With RPBE//r2SCAN+rVV10, we obtain for the reaction AlI* + 2 F* → Al vacancy + AlF2I(g) at a top Al atom (originally bonded to 5 F) on α-AlF3(01-12), 5c site (1.92 nm² surface cell) (remark: not checked against measurements; a state may be metastable) an energy required for desorption of the etch product of 2.22 eV.